Q: What does r2SCAN+rVV10 give for U3AgRb2S8 in Cm?
A: The saturation magnetization is 0.14 T.

Task: estimate the r²SCAN result for CuNiBaSb2 in I-4m2.
Answer: number of 5s electrons per antimony atom in filled states 1.7, occupied Sb 5s band center relative to the Fermi level -9.82 eV, number of 5p electrons per antimony atom in filled states 4.1 and occupied Sb 5p band center relative to the Fermi level -3.27 eV

Q: What does r²SCAN give for Zn3AuY in P2_1/m?
A: The 400–700 nm absorption cross section per volume of a sphere in water in the small-particle limit is 17 μm²/μm³ and the 700–1350 nm absorption cross section per volume of a sphere in water in the small-particle limit is 3.8 μm²/μm³.

Task: estimate the r²SCAN result for In5Pd4Ir in P4/mmm.
Answer: mean Bader atomic volume of iridium 20.6 Å^3, mean Bader atomic volume of palladium 18.4 Å^3 and mean Bader atomic volume of indium 15.8 Å^3

Q: What does r2SCAN+rVV10 give for EuRe2O8 in P-3m1?
A: The Eu spin moment magnitude (with SOC) is 6.50 μ_B and the total spin moment (SOC included) is 6.97 μB per formula unit.

Q: What does r²SCAN give for Bi2TbO4I in P4/mmm?
A: The number of 5d electrons per terbium atom in filled states is 1.1, the mean energy of the filled terbium 5d states measured from the valence band edge is -3.32 eV, the number of 6s electrons per bismuth atom in filled states is 1.7, the mean energy of the filled bismuth 6s states measured from the valence band edge is -8.67 eV, the number of 6p electrons per bismuth atom in filled states is 1.5 and the mean energy of the filled bismuth 6p states measured from the valence band edge is -3.73 eV.

Task: estimate the r²SCAN result for TiMn2Tl2S6 in C2/m.
Answer: Tl-site Vzz -11.7 ×10²¹ V/m², EFG asymmetry parameter η at the Tl site 0.08, Mn-site Vzz 0.36 ×10²¹ V/m², EFG asymmetry parameter η at the Mn site 0.72, modulus of the manganese nuclear quadrupole coupling e²Qq/h 2.86 MHz and max. NQR freq. (Mn) 0.794 MHz

Q: What does r²SCAN give for Cu2Sc5Sb in I4/mcm?
A: The V/N is 20.5 Å³/atom.

Q: What does r²SCAN give for Ni2MnGe3 in Cmmm?
A: The heat of formation is -0.13 eV atom⁻¹.

Task: estimate the r²SCAN result for YGeSbO5 in Pbca.
Answer: number of 4d electrons per yttrium atom in filled states 1.1, mean energy of the filled yttrium 4d states measured from the valence band edge -3.43 eV, number of 4s electrons per germanium atom in filled states 0.5, mean energy of the filled germanium 4s states measured from the valence band edge -7.50 eV, number of 4p electrons per germanium atom in filled states 1.0 and mean energy of the filled germanium 4p states measured from the valence band edge -4.54 eV

Q: What does r²SCAN give for Sn3AlNb12 in Pmmm?
A: The ħω_p (intraband, unscreened) is 2.99 eV, the smallest principal value of unscreened ħω_p is 2.91 eV, the lowest plasmon energy ħω_pl is 18.94 eV, the fraction of incident sunlight absorbed by an opaque specimen is 39 %, the daylight transmittance of a 10 nm film is 19 % and the hyperbolic spectral bandwidth Δ(ħω) is 0.00 eV.

Task: estimate the r²SCAN result for AuPdHfSc in F-43m.
Answer: dNN(Hf–Pd) 2.90 Å, dNN(Sc–Au) 2.90 Å and dNN(Sc–Pd) 2.90 Å

Q: What does r2SCAN+rVV10 give for Ta2FeS6 in Cm?
A: The 11 component of the elastic stiffness tensor in Voigt notation is 187 GPa, the 12 component of the elastic stiffness tensor in Voigt notation is 65.0 GPa, the 13 component of the elastic stiffness tensor in Voigt notation is 12.2 GPa, the 22 component of the elastic stiffness tensor in Voigt notation is 187 GPa, the 23 component of the elastic stiffness tensor in Voigt notation is 11.0 GPa and the 33 component of the elastic stiffness tensor in Voigt notation is 44.3 GPa.

Q: What does r²SCAN give for MoWV3 in C2/m?
A: The density of states at the Fermi energy including spin-orbit interaction is 1.01 per eV per atom.

Task: estimate the r2SCAN+rVV10 result for Cs4H2S in I-42d.
Answer: heat of formation -0.69 eV atom⁻¹

Task: estimate the r²SCAN result for Pd3Sr4P in Pmm2.
Answer: Bader partial charge averaged over Sr sites 1.32 e, Bader partial charge averaged over Pd sites -1.29 e and Bader partial charge averaged over P sites -1.40 e

Task: estimate the r²SCAN result for Rh6Mg2C in Fm-3m.
Answer: shear modulus of elasticity 94.5 GPa, Young modulus 246 GPa, Poisson coefficient 0.30, crystallographic density Dx 9.27 g cm⁻³, B 210 GPa and A^U 0.28

Q: What does r²SCAN give for Pt2ScGe in Cmcm?
A: The heat of formation is -1.04 eV atom⁻¹.

Task: estimate the r²SCAN result for BiO2 in I41/amd.
Answer: ρλ product along the least favorable axis 36.5 ×10⁻¹⁶ Ω m²

Q: What does r²SCAN give for VPd3Pt4 in C2/m?
A: The bulk elastic modulus is 229 GPa.

Q: What does r²SCAN give for V2Ti2GaS8 in Imm2?
A: The net magnetic moment μ is 0.00 μB per atom.

Q: What does r2SCAN+rVV10 give for FeMnCuTe3 in P2_1/m?
A: The V/N is 24.1 Å³/atom.

Q: What does r2SCAN shifted to the HSE06 gap give for AmTl2P4O12 in I-4?
A: The n(E ⊥ c) at 589 nm is 1.79 and the nc(589 nm) is 1.74.

Q: What does HSE06 give for Mg2Te2O7 in Cm?
A: The calculated VBM–CBM gap is 4.49 eV.